Simulation summary

Calculations on an O atom (bonded to 1 In and 2 Ga; 2.89 Å from the defect) at an O vacancy holding one H (charge +1; as H on metal; the missing O was bonded to 1 In and 2 Ga; nearest metals Ga at 1.9 Å, In at 2.2 Å, Ga at 2.4 Å, Ga at 2.9 Å and Ga at 3.5 Å) in amorphous In-Ga mixed oxide with a molar In-to-Ga ratio of 1:1 with HSE06 on r²SCAN geometries (remark: such values missed their lab check; a learned potential made the glass) yield a ¹⁷O QCC (C_Q) of 6.34 MHz. Calculations on an O atom (bonded to 2 In, 1 Ga and 1 Zn; 3.78 Å from the defect) at an O vacancy with one H 2.8 Å away (charge -1; as H on metal; the missing O was bonded to 3 In; the metals nearest to the vacant site are In at 1.6 Å, In at 1.8 Å, In at 2.3 Å, In at 3.2 Å and Ga at 3.6 Å) in amorphous In-Ga-Zn oxide (In:Ga:Zn = 3:1:1) with r2SCAN (remark: such values missed their lab check; a learned potential made the glass; it may ionize in a larger cell; metals trap two of the electrons, and in HSE06 such forms are almost never as stable as charge +1) yield a ¹⁷O QCC (C_Q) of 1.81 MHz and an asymmetry η_Q of the quadrupole coupling tensor of 0.51.